According to ωB97M-V/SMD//B3LYP-D4, the intermediate in the aqueous cleavage of the In-N bond of In(OH)2(H2O)-NH2 (a cluster model of InN) by HBr (3 further explicit waters, etchant at 1 mol/L, its parts already together, a path on which the metal first binds the new group; at this point: with the bond whole and a new group other than water on the metal) has a In-N Wiberg bond order (bond to the leaving group) of 0.37, an intrinsic atomic orbital charge on the central In of 1.43 e, an intrinsic atomic orbital charge on the leaving N of -0.81 e and a In-Br Wiberg bond order (new bond) of 0.66.